Simulation summary

(0001) hexagonal Ti$_3$Pb surface in P6$_3$/mmc, 9.5 Å thick film by SevenNet-0 (machine-learned potential) → surface energy per unit area 1.14 J/m²
(0 0 1) NaCl-type NaBr surface, 11.9 Å thick film by PET-OMAD-S+D3(BJ) (machine-learned potential) → surface energy per unit area 0.33 J/m²; vs lab value: surface energy = 0.178 J/m² ((001) face, extrapolated to 0 K, cleavage or contact angle)
(1 0 0) orthorhombic Al$_3$Sb$_2$P surface in Cmc2$_1$, 12.5 Å thick film by MACE-MPA-0 (machine-learned potential) → surface energy per unit area 0.46 J/m²
(0 1 0) orthorhombic PtNiSi$_2$ surface in Pmn2$_1$, 5.4 Å thick film by PW91 (remark: doubtful: it includes the strain energy of another functional's geometry) → surface energy per unit area 1.69 J/m²
(0 1 0) monoclinic Ti$_5$Nb surface in Cm, 8.5 Å thick film by PBE → surface energy per unit area 1.90 J/m²
(0 0 1) MnP-type IrSi surface, 6.3 Å thick film by PET-OMat-S (machine-learned potential) → surface energy per unit area 1.92 J/m²
TaNbW2O8 in Cmm2, (010) surface, 7.0 Å film by PBE (remark: doubtful: it includes the strain energy of another functional's geometry) → surface energy per unit area 1.20 J/m²
TaNb2CN2 in Immm, (010) surface, 8.8 Å film by LDA → surface energy per unit area 1.64 J/m²